At the r2SCAN with half a core hole level, the mean spectrum of 8 random O atoms in amorphous gallium-zinc oxide (5:1 Ga:Zn) (sample 5, generated by quenching, no defect introduced, smeared by 1 eV, energy axis anchored to the peak position measured for ZnO) (remark: such values missed their lab check; a learned potential made the glass) shows an O K-edge absorption onset at a cross section of 0.25 Mb of 532.77 eV, an intensity-weighted mean energy of the O K-edge absorption (528–548 eV) of 539.28 eV and a position of the only O K-edge absorption peak of 536.9 eV.
At the ωB97M-V//r2SCAN+rVV10 level, the reaction Zr* + 4 F* + H2(g) → ZrHF3(g) + HF(g) at the added Zr atom (originally bonded to 6 F) on β-ZrF4(100) with one added ZrF4 unit (1.54 nm² cell) (remark: r2SCAN+rVV10 missed its lab check on which materials etch) shows an energy change of the overall reaction per etched atom of 4.16 eV.
At the LAK with a full core hole on r2SCAN geometries level, an O atom (of a hydroxyl; neighbours Ga at 1.87 Å (which has 4 O), Ga at 2.06 Å (5 O); H at 0.972 Å; 0.97 Å from the defect) at interstitial H (charge +1; as a hydroxyl; nearest metals Ga at 2.4 Å, Ga at 2.5 Å, Ga at 2.6 Å, Ga at 2.8 Å and Ga at 3.1 Å) in amorphous indium-gallium oxide (1:5 In:Ga) (spectrum broadened by 1 eV, photon energies calibrated using the experimental ZnO peak) (remark: such values missed their lab check; a learned potential made the glass; includes a lasting rearrangement of the glass) shows an O K-edge absorption onset at a cross section of 0.25 Mb of 534.18 eV, an intensity-weighted mean energy of the O K-edge absorption (528–548 eV) of 539.58 eV, a X-ray absorption peak energy E<sub>p</sub> (O K edge, 1st of 2 peaks) of 537.0 eV and an energy position of oxygen K-edge XANES peak 2 of 2 of 547.1 eV.
At the r2SCAN+rVV10 level, a neutral B atom on Ga's site in clean GaAs (110) facet (1.35 nm² slab cell) (remark: this method missed its lab check) shows an E<sub>seg</sub> (layer 6 → top layer), negative if favorable of -0.10 eV, a segregation energy, 6th atomic layer → 2nd atomic layer (negative = favourable) of -0.09 eV, an E<sub>seg</sub>(6→3), negative = favourable of -0.05 eV and a ΔE<sub>seg</sub> (L6 → L4), <0 favourable of -0.02 eV.
According to B3LYP-D4/C-PCM, the second transition state in the aqueous oxidation of the Si-C bond of Si(OSiH3)2(OH)-CH3 (a cluster model of a low-k organosilicate) by peracetic acid (3 further explicit waters, etchant at 1 mol/L, multistep oxidation; at this point: C-O forms, Si-C breaks, O-O breaks and 3 H transfers) has a r(Si–C_leaving) of 2.037 Å and a modulus of the imaginary frequency ω<sub>i</sub> of 516 cm^-1.
According to r2SCAN on PBEsol geometries, randomly distributed substitutional Cr on Ti sites in titanium disilicide (TiSi<sub>2</sub>) [Fddd] (9% of Ti sites, equivalent to 2.9 per 100 total lattice sites) has a Fermi-level DOS per atom of 0.29 states/(eV atom).
According to r²SCAN, an O atom (bonded to 2 In and 2 Ga; 3.18 Å from the defect) at an O vacancy holding one H (charge -1; as H on metal; the missing O was bonded to 3 Ga; nearest metals Ga at 1.6 Å, In at 2.2 Å, Ga at 2.3 Å, Ga at 2.9 Å and Ga at 3.4 Å) in amorphous indium-gallium oxide (1:2 In:Ga) (remark: not checked against measurements; a learned potential made the glass; metals trap two of the electrons, and in HSE06 such forms are almost never as stable as charge +1; without the cell's charged background, about 0.2 eV higher per unit of positive charge; with the core hole its sign may differ) has an O 1s XPS binding energy shift (initial-state approximation) referenced to the mean of all O sites in the defect-free film of 0.15 eV and an O 1s binding energy shift in the initial-state approximation, relative to the same atom without the defect of -0.18 eV.
According to r2SCAN+rVV10//rev-vdW-DF2, Al(CH<sub>3</sub>)<sub>3</sub>* → Al(CH<sub>3</sub>)<sub>2</sub>* + CH<sub>3</sub>* on Mo(321) precovered with 5.4 Al atoms/nm² (simulation cell of 1.11 nm² in the surface plane) (remark: the same calculation in rev-vdW-DF2 missed its lab check on clean surfaces' barriers; the barrier may be too low, as DFT didn't follow the whole path; the clean surface's value is doubtful) has a difference in gas-referenced transition-state energy between the covered and clean surfaces (covered − clean) of 1.04 eV.
According to r²SCAN, BN in the cubic F-43m structure with 1.56% of the N atoms replaced by Se (1.3×10²¹ cm⁻³) (neutral dopants in a periodic supercell, undoped r2SCAN lattice parameters, without SOC) (remark: not checked against measurements) has a band velocity at E<sub>F</sub> normalised to the undoped value after correction for band folding by the dopant array of 0.99, an unfolded-band spectral weight at k<sub>F</sub> of 92 %, a Se band character at E<sub>F</sub> of 3.9 % and a projection of the pristine host band onto the atom the dopant replaces, at the Fermi surface of 0.6 %.
At the HSE06 level, a Hf<sub>Al</sub>-Hf<sub>Al</sub> pair in wurtzite aluminum nitride [P6<sub>3</sub>mc] (charge -1, spin 1/2, about Cs symmetry, nucleus: Al with 4 N at 1.83 to 1.91 Å, 3.01 Å from the atom with the most spin) (remark: the isotropic part lacks core polarization) shows a principal ²⁷Al hyperfine coupling of smallest magnitude of 7.45 MHz, an aluminum-27 A-tensor principal value ranked second by magnitude of 8.48 MHz and a largest-magnitude principal value of the ²⁷Al hyperfine tensor of 12.4 MHz.
According to rev-vdW-DF2, IrF<sub>4</sub> on Ir(100) (remark: this method missed its lab check on binding energies) has a ΔG of adsorption at 200 °C and a pressure of 10 Pa, harmonic adsorbate model of -1.67 eV, a ΔG of adsorption at 300 °C and a pressure of 10 Pa, harmonic adsorbate model of -1.40 eV and a ΔG of adsorption at 400 °C and a pressure of 10 Pa, harmonic adsorbate model of -1.14 eV.
At the HSE06 + one-dimensional multiphonon theory level, the point defect Al<sub>Y</sub> in cubic yttria (Y site type: 6 × O at mean 2.28 Å, spin polarization 0 μB at q = 0 and 1 μB at q = -1) (remark: such values missed their lab check badly, and real capture can be far faster) shows a direct multiphonon-emission cross section for conduction-band electron capture at 300 K, q = 0 of 8e-16 cm², a direct multiphonon-emission cross section for conduction-band electron capture at 150 K, q = 0 of 1e-16 cm², a direct multiphonon-emission cross section for conduction-band electron capture at 450 K, q = 0 of 2.2e-15 cm², a C<sub>n</sub> (300 K, direct multiphonon capture, defect charge q = 0 before capture) of 1.3e-08 cm³/s and an activation energy of the electron capture cross-section near 300 K, charge state 0 of 0.07 eV.
According to ωB97M-V//ωB97X-D3(BJ), gaseous Ni(OH)(dmamp) (name: (1-dimethylamino-2-methyl-2-propoxo)(hydroxo)nickel) (remark: not checked against measurements) has an adiabatic IE of 8.07 eV, an electron affinity (vertical) of 0.23 eV, an adiabatic electron affinity E<sub>ea</sub> of 0.62 eV and an E(neutral) − E(anion) at the anion's equilibrium geometry of 1.06 eV.
At the r2SCAN+rVV10 level, the reaction N-H* + Zr(OMe)4 → N-Zr(OMe)3* + MeOH (first ligand exchange) on β-Si3N4(0001) with 6.0 NH2 and 6.0 NH per nm² (1.50 nm² cell) (remark: charges from the smooth valence density) shows a Bader charge Q<sub>B</sub> (reacting H, TS) of 0.57 e, a Bader charge Q<sub>B</sub> (reacting Zr, TS) of 2.59 e and a Bader charge Q<sub>B</sub> (reacting O, TS) of -1.24 e.
According to rev-vdW-DF2, the reaction SiH3N(CH3)2* → N(CH3)2* + SiH3* on Si-terminated tetragonal WSi2(112) precovered with 12.9 O per nm² (1.24 nm² cell) (remark: the surface itself rearranges; may include a further rebuilding of the surface) has a nitrogen-silicon distance in the activated complex (bond being broken) of 2.40 Å, an imaginary frequency of the transition state (magnitude, rigid slab) of 207 cm^-1, a net Bader charge of the adsorbate at the transition state of -0.26 e and a ZPE correction to E<sub>a</sub>,fwd of -0.08 eV.
At the r2SCAN+rVV10 on rev-vdW-DF2 geometries level, an ordered monolayer of the thiol C4H10S (R-SH → RS* + H*, R = butyl, H* on a surface anion) on bare (001)-oriented monoclinic ZrO<sub>2</sub> surface (surface density 3.73 molecules per nm², 1 in each cell) (remark: this kind of calculation missed its lab check; such changes were mostly too negative; the surface may rebuild to a lower form) shows a work function shift ΔΦ on coating (vacuum-level step, excluding band bending) of -0.38 eV.
According to r2SCAN+rVV10 on rev-vdW-DF2 geometries, an ordered monolayer of the aminosilane C11H19NSi (O-H* + R-SiMe2(NMe2) → O-SiMe2R* + HNMe2, R = benzyl) on 4H-SiC(0001) with one OH on every top-layer Si atom (surface density 2.44 molecules per nm², 1 in each cell) (remark: this kind of calculation missed its lab check; on the hexagonally stacked one of this polytype's two terraces; such changes were mostly too negative; the uncoated slab has two close forms, which differ in work function) has a work function shift ΔΦ on coating (vacuum-level step, excluding band bending) of 0.22 eV.
At the r2SCAN+rVV10 level, Ba on Ge's site in cristobalite-like GeSe2 [I-42d] (remark: this charge state isn't settled) shows a nearest-neighbor Ba-Se distance (charge state -2) of 3.04 Å and a Ba off-site displacement, q = -2 of 0.12 Å.
According to r2SCAN on r2SCAN+rVV10 geometries, a Si atom (bonded to N and 3 C; one of 2 alike) of intact adsorbed SiMe3(NHSiMe3) on bare Ge(100) in the p(2×2) buckled-dimer reconstruction (adsorption density 0.78 nm⁻²) has a Bader charge on Si in the ground state of 2.84 e, a Si Bader charge (core-hole state, incl. hole charge) of 2.01 e, a Bader electrons gained by the adsorbate upon core-hole creation (overestimates the charge transfer) of 0.18 and a max–min spread in initial-state Si 2p3/2 chemical shifts among like atoms of 0.10 eV.
At the r2SCAN on HSE06 geometries level, a Zr<sub>Hf</sub>-O<sub>i</sub> pair in o-hafnia [Pca2<sub>1</sub>] (charge +1, spin 1/2, about C1 symmetry, nucleus: O with 2 Hf at 2.04 to 2.15 Å and 1 Zr at 2.18 Å, 2.44 Å from the atom with the most spin) (remark: this charge is never the stable one; the electron may be partly the host's own; in a test radical the isotropic part was over 25% off the all-electron value) shows an a<sub>iso</sub>(¹⁷O) of -8.48 MHz and an anisotropic ¹⁷O hyperfine coupling constant b (A∥ = a + 2b) of -10.8 MHz.
At the TASK on r2SCAN geometries level, Mg-doped InAlP<sub>2</sub> (P-4m2, 1.4×10²¹ cm⁻³, 12.5% of In sites substituted) (chemically ordered alloy, periodic neutral impurities, r2SCAN lattice of the undoped host, spin-orbit coupling neglected) (remark: the same calculation in HSE06 missed its lab check; the band edge that is followed isn't the host's outermost in this method) shows a calculated change in the gap between the host-like VBM and CBM on doping of 0.054 eV.
At the r²SCAN level, Si on Al's site next to interstitial H in zinc-blende AlAs [F-43m] (charge 0, C3v symmetry, local vibrational mode: the 2nd highest of 2, a bend or wag of H across its bond to Si, 2-fold degenerate) shows a harm. freq. of 883 cm^-1, a harmonic mode frequency ω (64-site supercell, Brillouin zone sampled at one point) of 897 cm^-1 and a harmonic LVM frequency ω after D-for-H substitution at the defect of 631 cm^-1.
According to RPBE//rev-vdW-DF2, the reaction TiCpCl3* → TiCpCl2* + Cl* on Al-terminated γ-TiAl(110) precovered with 7.3 CH3 per nm² (simulation cell of 1.37 nm² in the surface plane) (remark: the surface itself rearranges; counts from the reactant's rearranged layer; any barrier to entering the layer is left out) has a TS energy vs. gas-phase reactant of 2.20 eV.
At the r²SCAN level, gallium phosphide (GaP) [F-43m] (under (111)[11-2] shear, all other stress components relaxed) (remark: on a k-mesh that may miss the band edges) shows a calculated energy gap E<sub>g</sub> at a shearing strain of 0% of 1.85 eV, a calculated energy gap E<sub>g</sub> at a shearing strain of 1.4% of 1.74 eV, a calculated energy gap E<sub>g</sub> at a shearing strain of 3.5% of 1.55 eV, a calculated energy gap E<sub>g</sub> at a shearing strain of 7% of 1.23 eV, a calculated energy gap E<sub>g</sub> at a shearing strain of 10.5% of 0.92 eV and a calculated energy gap E<sub>g</sub> at a shearing strain of 14% of 0.63 eV.
At the r2SCAN-D4/SMD//B3LYP-D4 level, the rupture of the Si–N linkage of the SiF<sub>2</sub>-NH moiety in a ring-shaped silicon nitride model cluster, SiF<sub>2</sub>NH(SiH<sub>2</sub>NH), by H<sub>3</sub>PO<sub>4</sub> in water (microsolvated by 3 extra waters, 1 mol/L etchant, associative route) (remark: this method missed its lab check; the change with temperature is unreliable; ωB97M-V's Si-N barriers are far below those from measured etch rates) shows a log10 of the per-bond transition state theory rate in s⁻¹ at 80 °C in 1 M etchant of 7.1 and a log10 of the per-bond transition state theory rate in s⁻¹ at 160 °C in 1 M etchant of 6.5.
At the HISS level, a Si₂Ge≡Si• centre near the HfO<sub>2</sub>/SiO<sub>2</sub>/Si<sub>0.75</sub>Ge<sub>0.25</sub>(001) interface, Si<sub>0.75</sub>Ge<sub>0.25</sub> pseudomorphically strained to Si (0.4 Å into the Si0.75Ge0.25 from interface 1, the upper (001) face of Si0.75Ge0.25 against SiO2, total charge -1, reaction: Si-H + H in a bond of the channel → bare Si + H2) (remark: one path at one site in one model; the bonds that change differ from those named; the same calculation in HSE06 missed its lab check) shows an E<sub>a</sub> (forward) of 1.27 eV, a reverse activation energy of 1.44 eV and an E<sub>FS</sub> − E<sub>IS</sub> of -0.17 eV.
According to r2SCAN+rVV10//rev-vdW-DF2, Al(dmap)(CH3)2 adsorbed on Al/Ni-terminated NiAl(110) precovered with 2.4 dmap per nm² (1.64 nm² cell, dmap: 1-dimethylamino-2-propoxide) (remark: the same calculation in rev-vdW-DF2 missed its lab check on clean surfaces; the layer has a lower arrangement that the search missed; it binds differently on the clean surface) has a shift in adsorption energy vs. the clean surface (positive if weaker) of 0.97 eV.
According to dielectric-dependent r2SCAN hybrid on r2SCAN geometries, P-site Se at the 30° In-core Shockley partial in indium phosphide (InP) [F-43m] (Burgers vector 1/6⟨112⟩, line along ⟨110⟩, glide plane (111), core structure: glide set, with its core atoms paired along the line, one defect per 16.7 Å of line) (remark: the same calculation in r2SCAN missed its lab check in Si; includes the potential of a charged line, which depends on the cell) has an E<sub>b</sub> to the dislocation (q = +1, E<sub>b</sub> > 0 attractive) of 0.30 eV.
According to DD-PBE0 on HSE06 geometries, Os on Ga's site in wurtzite GaN [P63mc] (charge 0, spin 1/2, about Cs symmetry, nucleus: Os with 4 N at 1.98 to 2.07 Å, part of the defect and with the most spin) (remark: transition-metal guests' couplings missed their lab check; much of the isotropic part may be the PAW potential's error; the PAW potential made test molecules' isotropic parts too large; the orbital term is left out, and may be large; the isotropic part lacks core polarization) has an isotropic hyperfine parameter a of ¹⁸⁹Os of 13.2 MHz.
At the ωB97X-D3(BJ) level, the reaction of TaCl<sub>5</sub> with HBr to form TaBrCl<sub>4</sub> and HCl in the gas phase shows a new Ta–Br bond length in the first product of 2.42 Å, a Mayer bond index for the Ta-Br bond formed in the first product of 1.22, a Hirshfeld charge of Ta in the first product of 0.58 e, a r(H–Cl) for the bond formed in the second product of 1.28 Å and a Mayer bond order of the new H-Cl bond in the second product of 0.99.
According to HSE06+rVV10 on r2SCAN+rVV10 geometries, one W atom on defect-free freestanding single-layer 1T-PtS<sub>2</sub> (remark: the same calculation in r2SCAN+rVV10 missed its lab check; may not be converged; at its deepest site the atom has taken the place of one Pt, which it pushed off) has a binding energy at the most stable site, relative to the free atom (positive = bound) of 5.76 eV.
According to r2SCAN+rVV10, rutile TiO<sub>2</sub> with 1 Ti replaced by Ga and 1 by Sb in a supercell of 16 formula units (lowest-energy ordering among those sampled, stress-free, SG Fmm2, parent rutile axes labelled so that a ≤ b) (remark: not checked against measurements) has a cell parameter a of 4.589 Å, a lattice parameter b of 4.589 Å, a lattice parameter c of 2.962 Å, a volume per f.u. of 31.19 Å^3 and a largest departure of a unit-cell angle from 90° of 0.1 degrees.